Hf1 O3 Sr1 (Imma, No. 74), electrons as charge carriers by r2SCAN + SOC => highest power factor over relaxation time (with a coefficient of at least 100 microvolt per K, 300 K) 4.2 ×10¹⁰ W/(m K² s), highest power factor over relaxation time (with a coefficient of at least 100 microvolt per K, 600 K) 18 ×10¹⁰ W/(m K² s)
Ag1 Ga1 La2 S5 (Cmc2_1, No. 36), hole carriers by r2SCAN + SOC (remark: The undoped crystal's own electrons and holes change the coefficient by 10 μV/K or more up to 10¹⁸ per cm³ at 900 K, and the second set's often at heavier doping and lower temperature too. Those values hang on the gap, and on giving electrons and holes the same relaxation time. r2SCAN usually makes a gap too narrow. HSE06 gives these bands a gap of 2.11 eV) => highest power factor over relaxation time (300 K) 14 ×10¹⁰ W/(m K² s), highest power factor over relaxation time (600 K) 21 ×10¹⁰ W/(m K² s), highest power factor over relaxation time (900 K) 23 ×10¹⁰ W/(m K² s)